Computed values

formula & case & method & remark & enthalpy at 298 K relative to the separated reactants [kJ/mol] \\
\hline
pre-reactive complex for the protonolysis reaction NbCl5 + PH3 → Nb(PH2)Cl4 + HCl in the gas phase & singlet state & PBE0-D3(BJ)//ωB97X-D3(BJ) & not checked against measurements & -62.6 \\
pre-reactive complex for the protonolysis reaction Al(CH3)(OH)2 + H2O → Al(OH)3 + CH4 in the gas phase & singlet state & PW6B95-D3(BJ)//ωB97X-D3(BJ) & not checked against measurements & -77.7 \\
the product complex of the gas-phase ligand exchange AlF3 + Ga(CH3)3 → Al(CH3)F2 + Ga(CH3)2F & singlet & ωB97M-V//ωB97X-D3(BJ) & not checked against measurements & -162.7 \\
pre-reactive complex for the protonolysis reaction NbClF4 + HCl → NbCl2F3 + HF in the gas phase & singlet state & ωB97M-V//ωB97X-D3(BJ) & not checked against measurements & -23.3 \\
the product complex of the gas-phase protolysis Rh(Me-amd)(CO)2 + PH3 → Rh(PH2)(CO)2 + HMe-amd & singlet; HMe-amd: N,N'-dimethylacetamidine, Me-amd: N,N'-dimethylacetamidinate & PW6B95-D3(BJ)//ωB97X-D3(BJ) & not checked against measurements & -72.3 \\
pre-reactive complex for gas-phase ligand exchange between RuF5 and GeH4 to form RuHF4 and GeH3F & spin multiplicity 4 & PW6B95-D3(BJ)//ωB97X-D3(BJ) & not checked against measurements & -74.1 \\
pre-reactive complex for gas-phase ligand exchange between TiHCl3 and AlH3 to form TiH2Cl2 and AlH2Cl & singlet state & ωB97M-V//ωB97X-D3(BJ) & not checked against measurements & -107.5 \\
intermediate of the gas-phase ligand exchange Ta(N(CH3)2)5 + AlH(CH3)2 → TaH(N(CH3)2)4 + Al(N(CH3)2)(CH3)2 & on the singlet surface, new bonds made with the old ones still present & ωB97M-V//ωB97X-D3(BJ) & not checked against measurements & -151.9 \\
the product complex of the gas-phase ligand exchange Pt(CH3)F5 + Al(CH3)3 → Pt(CH3)2F4 + Al(CH3)2F & triplet & ωB97M-V//ωB97X-D3(BJ) & not checked against measurements; a species has a lower, rearranged form; strong spin-orbit coupling is left out; a species is a high-lying triplet, not what would really form & -642.1 \\
product complex of the vapor-phase ligand redistribution MoO2F2 + SiH(CH3)3 → MoH(O)2F + SiF(CH3)3 & singlet state & PW6B95-D3(BJ)//ωB97X-D3(BJ) & not checked against measurements & -66.9 \\
product complex of the gas-phase protolysis NiCp(NO) + HCOOH → Ni(HCOO)(NO) + CpH & singlet state & ωB97M-V//ωB97X-D3(BJ) & not checked against measurements; spin-contaminated & 1.5 \\
reactant complex of the gas-phase insertion Ti(CH3)2Cp2 + SiH2 → Ti(SiH2CH3)(CH3)Cp2 & singlet state & r²SCAN-D4//ωB97X-D3(BJ) & not checked against measurements & -73.2 \\
the reactant complex of the gas-phase protolysis Al(CH3)2Cl + H2O2 → Al(CH3)(OOH)Cl + CH4 & singlet & PW6B95-D3(BJ)//ωB97X-D3(BJ) & not checked against measurements & -80.4 \\
intermediate of the gas-phase ligand exchange Sc(MeCp)3 + Al(CH3)3 → Sc(MeCp)2(CH3) + Al(MeCp)(CH3)2 & on the singlet surface, new bonds made with the old ones still present & PW6B95-D3(BJ)//ωB97X-D3(BJ) & not checked against measurements & -49.6 \\
an intermediate of the gas-phase protolysis Ru(C2H5)Cp(CO)2 + CH3CH(CH3)OH → Ru(CH3CH(CH3)O)Cp(CO)2 + C2H6 & singlet, in which the incoming O or N is bound to a CO's carbon, off the path & r²SCAN-D4//ωB97X-D3(BJ) & not checked against measurements & 48.0 \\
intermediate of the gas-phase ligand exchange VOCl3 + Al(N(CH3)2)3 → VO(N(CH3)2)Cl2 + Al(N(CH3)2)2Cl & on the singlet surface, new bonds made with the old ones still present & PBE0-D3(BJ)//ωB97X-D3(BJ) & not checked against measurements & -129.8 \\